First-principles data

Task: estimate the ωB97M-V/SMD//B3LYP-D4 result for the aqueous cleavage of the Hf-O bond of Hf(OH)3-OAl(OH)2(H2O) (a cluster model of doped or mixed HfO2) by H3PO4 (3 further explicit waters, etchant at 1 mol/L, a path on which the metal first binds the new group) (remark: this method missed its lab check; includes the metal's uptake of water; the metal may hold too few waters; forms with a further bridge, which can be much lower, were left out).
Answer: Gibbs energy change ΔG for forming the prereaction complex from the separated reactants at 25 °C -31.5 kJ mol⁻¹, G(first intermediate) − G(separated reactants) at 25 °C (intermediate with the bond intact and a new non-water group on the metal) -74.5 kJ mol⁻¹, Gibbs free energy change from the isolated reactants to the second transition state (hydrogen transfer) at 25 °C -54.7 kJ mol⁻¹, G(INT2) − G(separated reactants) at 25 °C (bond intact, new non-aqua ligand on the metal) -123.5 kJ mol⁻¹, relative Gibbs energy of TS3 (Hf-O scission, 25 °C, separated reactants = 0) -57.3 kJ mol⁻¹ and free energy of the product complex with respect to the isolated reactants at 25 °C -63.2 kJ mol⁻¹

Task: estimate the r²SCAN-D4/SMD//B3LYP-D4 result for the cleavage of the B–O bond in the borosilicate glass model cluster B(OH)F–OSi(OH)3 by aqueous HF in the presence of H3O⁺ (associative reaction path, 1 M etchant as a preformed complex, 3 added explicit waters) (remark: this method missed its lab check).
Answer: Gibbs energy change ΔG for forming the prereaction complex from the separated reactants at 25 °C 17.6 kJ mol⁻¹, relative Gibbs energy of TS1 (B-F bond forming and H transfer, 25 °C, separated reactants taken as zero) 29.2 kJ mol⁻¹, free energy of intermediate 1 (adduct) at 25 °C with respect to the separated reactants 1.8 kJ mol⁻¹, Gibbs free energy change from the isolated reactants to the second transition state (hydrogen transfer) at 25 °C 7.9 kJ mol⁻¹, ΔG of the second intermediate vs. separated reactants (adduct, 25 °C) 6.9 kJ mol⁻¹ and free energy of the product complex with respect to the isolated reactants at 25 °C -4.5 kJ mol⁻¹